DFT results

DFT (r2SCAN) gives Ir5Sc3Si2 [No. 127] a ΔE_f of -1.05 eV atom⁻¹.

r2SCAN+U gives V4ZnCu3O14 [No. 1] a ΔE_f of -1.88 eV atom⁻¹.